First-principles data

crystal & space group & method & result \\
\hline
La2MnN3 & P1 & r2SCAN & closest Mn–N contact distance 1.80 Å; closest La–N contact distance 2.41 Å \\
Na2MgCrF7 & Imma & r2SCAN+U & closest Cr–F contact distance 1.91 Å; closest Mg–F contact distance 1.92 Å; closest Na–F contact distance 2.21 Å \\